Simulation summary

FeMgMnV [P4/nmm, No. 129] by PBEsol (remark: doubtful) => DOS within ~0.4 eV of E_F 0.959 states/eV per atom, spin polarization near E_F -55.20 %, maximum atom-resolved spin moment 1.585 Bohr magnetons, total-energy difference E − E(ordered F-43m) -93.35 meV/atom